Compound & Space group & System & Theory & Remark & Result \\
\hline
monoclinic ZrO2 & P21/c & interstitial Pd & r2SCAN meta-GGA & - & Eb of one added Pd atom -3.82 eV; relaxation volume of one Pd interstitial 9.4 Å³; change in total magnetization of the cell upon insertion of one Pd atom 0.00 μB \\
Ti3SiN & Cmcm & interstitial Pd & r2SCAN meta-GGA & with the framework broken & Eb of one added Pd atom -4.17 eV \\
Hf5Al3N & #193 & palladium in an interstitial position (Pd_i) & r2SCAN meta-GGA & - & Eb of one added Pd atom -0.74 eV; relaxation volume of one Pd interstitial 16.9 Å³; change in total magnetization of the cell upon insertion of one Pd atom 0.00 μB \\
ScTi2Al5 & I4/mmm & interstitial Pd & r2SCAN meta-GGA & - & Eb of one added Pd atom 0.47 eV; relaxation volume of one Pd interstitial 20.0 Å³; change in total magnetization of the cell upon insertion of one Pd atom 3.16 μB \\
CuGa5O8 & #216 & palladium in an interstitial position (Pd_i) & r2SCAN meta-GGA & with the framework broken & Eb of one added Pd atom -3.91 eV \\